Calculated properties

Formula	Symmetry	Method	Average distance from Si to the nearest atom [Å]	Average distance from Ge to the nearest atom [Å]
Sn3Si3GeC3	Cm, monoclinic	DFT-r2SCAN	2.010	2.026